Computed values

BaP4Te2 in Pnma, at 300 K by r2SCAN+rVV10 → lattice thermal conductivity along the a axis 0.91 W/(m K), lattice thermal conductivity κl in the b direction 4.9 W/(m K), lattice thermal conductivity along the c axis 0.94 W/(m K)
cubic ordered Na1.5Li1.5FeF6 in #230, at 300 K by r2SCAN+U → lattice thermal conductivity κL 1.7 W/(m K), κ_lat without phonon-isotope scattering 1.7 W/(m K), polycrystalline lattice thermal conductivity (100 nm grain size) 1.5 W/(m K), lattice component of thermal diffusivity 0.56 mm²/s, constant-volume volumetric heat capacity ρc_v 2.96 MJ/(m³ K), specific-heat-weighted anharmonic phonon linewidth in percent of frequency 5.9
Ag4Bi2O5 in Pnna, at 300 K by r2SCAN → lattice thermal conductivity along the a axis 1.2 W/(m K), lattice thermal conductivity κl in the b direction 0.77 W/(m K), lattice thermal conductivity along the c axis 0.78 W/(m K)
inverse spinel copper(II) ferrite in #74, at 300 K by r2SCAN+U → lattice thermal conductivity along the a axis 18 W/(m K), lattice thermal conductivity κl in the b direction 19 W/(m K), lattice thermal conductivity along the c axis 12 W/(m K); vs measured: CuFe2O4 (phase not stated): thermal conductivity = 6.28 W/(m K) (298 K, approximate)